Simulation summary

Crystal	Space group	Case	Functional	Remark	Mean electron effective mass [electron masses]
Si2H7NS	Cc	biaxially strained by +0.75% in the (001) plane	r2SCAN+rVV10	-	0.60
MgMnMo2O8	P2	biaxially strained by +0.5% in the (010) plane	GGA-PBEsol	doubtful	2.11
C4H5N3O2	P1	-	LDA	doubtful	2.82
MgSn5O6	P4mm	biaxially strained by +1% in the (001) plane	r2SCAN+D3(BJ)	-	0.37
In3AlP3As	P3m1	biaxially strained by -2.25% in the (0001) plane	r2SCAN+D4	-	0.11
C6H10Cl4N4Ni	P-1	-	r2SCAN+D3(BJ)	doubtful	2.58
NaAgSe	Cmme	-	GGA-PBEsol	-	0.38
CsAg2Br3	Cmcm	-	rSCAN	-	0.35
SnZrGe2O8	P-42m	-	TASK	-	0.31
Rb2SCl4Br2	I4/mmm	-	HLE16	-	1.04
Ba3Zr2O7	Immm	lattice fixed to that of Ba3Ti2O7	r²SCAN	-	0.50
BaCuTeF	P4/nmm	lattice fixed to that of BaCuSeF	LDA	-	0.33
Sc2AlN3	Cm	lattice fixed to that of In2AlN3	GGA-PBEsol	doubtful	1.17
LuSF	R-3m	-	GGA-PBEsol	-	0.52
C2P2O6S2	C2/c	under an applied pressure of 6 GPa	HSE06+D3(BJ)	-	1.04
C4H9NSe3	P212121	-	rVV10	-	1.78